With PET-OMat-S+D3(BJ) (machine-learned potential), we obtain for monoclinic Bi3SbS2Se4 (space group Pm) a B0 of 35 GPa.
Calculations on tetragonal CaRhIrSn2 (space group P4/nmm) with DFT (PBEsol) yield a B0 of 115 GPa.
Calculations on tetragonal Y4Sc3 (space group I4/mmm) with DFT (PBEsol) yield a B0 of 46 GPa.
Calculations on hexagonal Zr4GeC2S (space group P-6m2) with PET-OMAD-S (machine-learned potential) yield a B0 of 149 GPa.
Calculations on monoclinic Bi2SSe2 (space group Cm) with r2SCAN+D3(BJ) yield a B0 of 34 GPa.
With DFT (PBEsol), we obtain for monoclinic SrCaScAgTe4 (space group P2/m) a B0 of 48 GPa.
With DFT (PBEsol), we obtain for Mg2Zn3S4O (space group C2) a B0 of 78 GPa.
Calculations on rhombohedral Ca4Pt4Si3Ge (space group R3) with SevenNet-l3i5 (machine-learned potential) yield a B0 of 78 GPa.